{"formula": "Sc11Ni4Al9", "sg": "Cmmm, No. 65", "xc": "r2SCAN", "plasma frequency anisotropy ω_p,mid/ω_p,max along the principal axes": 0.49, "planar-surface α_s [%]": 43, "light transmittance τ_v of a layer of thickness 10 nm under daylight illumination [%]": 23, "localized surface plasmon resonance quality factor −ε_1/ε_2 at 633 nm": 0.02, "optical reflectance for 633 nm light [%]": 55, "polarization contrast in reflectance at 633 nm [points]": 3}
{"formula": "Ca3Al2Si3O12 garnet", "xc": "HSE06, on the structure from r²SCANh", "optical dielectric constant ε_∞ calculated with HSE06": 2.98}
{"formula": "β-PbTeO3", "xc": "HSE06", "calculated electronic band gap [eV]": 3.82}
{"formula": "Cd3ZnS4", "sg": "I-42m, No. 121", "xc": "r²SCAN+rVV10", "crystallographic density D_x [g/cm^3]": 4.70, "decomposition energy ΔE_d (compound minus competing phases) [meV/atom]": 8, "cohesive energy per atom [eV atom⁻¹]": 3.07}
{"formula": "GdMn3V4O12", "sg": "Im-3, No. 204", "xc": "Boltzmann equation in the hybrid HSE06", "HSE06 coherence fraction κ_C/(κ_P + κ_C) at 300 K [%]": 18.15, "mean fractional phonon linewidth ⟨Γ/ω⟩ at T = 300 K from HSE06 [%]": 2.4}
{"formula": "Hg4ZnS5", "sg": "R3m, No. 160", "xc": "HSE06", "calculated electronic band gap [eV]": 0.70}
{"formula": "ScGa(BO3)2", "sg": "R-3, No. 148", "xc": "r2SCAN", "optical dielectric constant": 3.57, "frequency of the softest optical mode at the Brillouin-zone center [cm-1]": 211, "highest Γ-point phonon frequency including LO–TO splitting [cm-1]": 1399}
{"formula": "chalcopyrite CuInTe2", "xc": "a fit to the RPA's screening (on r²SCAN's bands)", "range-separation parameter [Å⁻¹]": 1.15}